Calculated properties

H-covered GaN(0001)-2×2 with N adatoms, reaction Zn(C2H5)2(g) + H* → ZnC2H5* + C2H6(g) (exchange with a surface group; the molecule's C atom bonds to the surface group's H atom, and the rest of the molecule stays on the surface) at a surface N adatom, 1.05 nm² cell | r2SCAN+rVV10 | Bader charge of the reacting N atom at the transition state: -1.53 e | Bader charge of the reacting H atom at the transition state: 0.33 e | Bader charge of the reacting Zn atom at the transition state: 0.91 e | Bader charge of the reacting C atom at the transition state: -0.34 e